Formula, Symmetry, Case, Functional, Result
orthorhombic Ca2Si, Pnma, "(100) surface, ending in Ca over Ca, from the bulk band edges", HSE, electron affinity χ 1.73 eV
Ni2Te3O8, C2/c, "(001) surface, ending in O over Te, from the bulk band edges", r2SCAN+U, VBM depth below vacuum 5.85 eV